compound, symmetry, theory, modulus of rigidity [GPa], E [GPa], observed
RuVO4, I41md, r2SCAN+U, 111, 292, -
MgCo2P2, I4/mmm, r2SCAN+rVV10, 79, 202, -
In2IrO6, P42/mnm, r2SCAN meta-GGA, 63, 169, -
CaBi(PO4)Cl2, P-1, r2SCAN+rVV10, 21, 53, -
TaV3Ru4, Im-3m, r2SCAN meta-GGA, 85, 229, -
Lu2Mn3Si, R-3m, r2SCAN meta-GGA, 61, 144, -
Fe3Ir4Ga, P42/mmc, r2SCAN meta-GGA, 90, 241, -
HgZn2In4Se9, P1, r2SCAN+rVV10, 19, 48, -
TlGaSe2, I-4m2, r2SCAN+rVV10, 20, 53, -
Ca6La4Fe4Nb4As3PN12S2, Amm2, DFT (PBEsol), 66, 166, -
Na2NiBr4, Pbam, r2SCAN meta-GGA, 12, 32, -
YMo6Se8, R-3, r2SCAN meta-GGA, 39, 100, -
Mg4Nb2O9, P-3c1, r2SCAN meta-GGA, 80, 206, -
Mn3GeB, Pm-3m, r2SCAN meta-GGA, 61, 141, -
WFe3Co8Ga4, P4/mmm, r2SCAN meta-GGA, 101, 261, -
zinc-blende ZnS, F-43m, r2SCAN meta-GGA, 36, 93, "shear modulus = 33 GPa (cubic, polycrystal, 293 K, isotropic average from single-crystal data), Young's modulus = 74.5 GPa (zinc blende)"